Compound  Space group  Case  Functional  Remark  Result
ThC  -  (001) film, about 8 Å thick  PBEsol  -  electron work function 2.85 eV
Cd2SSe4Zn3  #5  -  Stillinger-Weber (force field)  -  volume per atom 24.1 A^3/atom
Ba-Au-Cu compound Ba2AuCu  #38  (010) facet, film thickness 9.1 Å  HSE06  doubtful: it includes the strain energy of another functional's geometry  E_surf 0.50 J/m²
Hf2Ta3Nb2C7 (hafnium tantalum niobium carbide)  #166  -  PBEsol+DMFT  -  largest screened d-shell local moment in the paramagnetic phase 0.068 μ_B; largest instantaneous d-electron local moment 1.653 μ_B
BGaNP  #12  -  rVV10  -  heat of formation -0.30 eV/atom
orthorhombic copper germanate  -  Bi_{Ge}, 12.5% Bi doping  GW (G₀W₀@HSE06)  not the ground state  computed E_LUMO − E_HOMO 2.480 eV
Ca-In-Ga compound Ca2In8Ga  #123  V_{In}[0] (site 2 of 3), periodic cell with 33 atoms  r²SCAN  -  average outward movement of the atoms coordinating the defect site -0.052 Å; largest atomic shift in the host crystal 0.170 Å
Lu-Ag-Sn compound LuAgSn  -  slab model of the (10-10) surface, ~8 Å thick  r²SCAN  -  electron work function 4.60 eV
NbW3Mo2C3 (niobium tungsten molybdenum carbide)  #156  V_{Mo}[0] (site 1 of 2), periodic cell with 36 atoms  HSE06  -  density of electronic states g(E) within roughly 0.4 eV on either side of the Fermi level 0.363 states/eV per atom
Cd3Zn2Se5  Cm  -  PBEsol  -  shear modulus (VRH average) 19.56 GPa; E_VRH 52.62 GPa; Poisson's ratio ν_H in the Hill approximation 0.345; speed of sound (longitudinal, polycrystalline) 3.845 km s⁻¹; polycrystalline shear wave velocity 1.871 km s⁻¹; θ_D^el 212.3 K
As2SSe2  R-3m  sheet, 2 layers  HSEsol  -  computed smallest valence-to-conduction band gap at the same k-point 1.170 eV
Al2CoMnRh2Ti2  #115  Ni_{Co}, 1/4 substitution  HISS  doubtful: the average over energy may be far from the value at the Fermi level itself, and can even change the other way  density of electronic states g(E) within roughly 0.4 eV on either side of the Fermi level 0.125 states/eV per atom
Mg-Rh-Ni-In compound Mg3Rh2NiIn3  #189  (10-10) facet, film thickness 13.1 Å  r2SCAN+rVV10  -  E_surf 1.53 J/m²
Ag-Cu-Sn compound Ag2CuSn  #59  (100) facet, film thickness 9.2 Å  PBEsol  doubtful  density of electronic states g(E) within roughly 0.2 eV on either side of the Fermi level 0.311 states/eV per atom
MgS2 (magnesium sulfide)  #205  (001) facet, film thickness 12.1 Å  PBEsol+D3  -  E_vac − E_CBM 3.09 eV
Hf3Rh4In  C2/m  -  PBEsol  -  density of electronic states g(E) within roughly 0.4 eV on either side of the Fermi level 0.698 states/eV per atom